Computed values

| crystal | symmetry | case | functional | result |
|---|---|---|---|---|
| BiSr2H2 | I4/mmm | - | optB88-vdW | density of states within about 0.4 eV of the Fermi level 0.166 states/eV per atom |
| Ir4Ru2CrTi | P4/mmm | - | PBEsol+SOC | density of states within about 0.4 eV of the Fermi level 0.865 states/eV per atom |
| InWO4 | P21/c | [100] axis strained uniaxially by -3.6% | DFT (PBEsol) | density of states within about 0.4 eV of the Fermi level 0.401 states/eV per atom; energy relative to the unstrained cell 6.465 meV/atom; uniaxial stress, positive in tension -4.682 GPa |
| NbTa2V3C6 | P4mm | - | DFT (PBEsol) | density of states within about 0.4 eV of the Fermi level 0.474 states/eV per atom; shear modulus (Hill average) 215.2 GPa; Young's modulus (Hill average) 527.1 GPa; elastic constant C11 614.6 GPa; elastic constant C12 239.3 GPa; elastic constant C13 131.1 GPa |
| In6Zn3Hf2La | C2/m | - | r2SCAN meta-GGA | density of states within about 0.4 eV of the Fermi level 0.330 states/eV per atom |
| Hg5SnSe5Te | P3m1 | - | TPSS | density of states within about 0.4 eV of the Fermi level 0.334 states/eV per atom |
| RuNiSrSiGe | C2221 | - | vdW-DF3-opt2 | density of states within about 0.4 eV of the Fermi level 0.452 states/eV per atom; energy of mixing from SrNiRuGe2 and SrNiRuSi2 in the I-4m2 structure -3.370 meV/atom |
| ordered Ti0.8Zr0.2SSe | P3m1 | - | HSE06 hybrid DFT | density of states within about 0.4 eV of the Fermi level 0.149 states/eV per atom |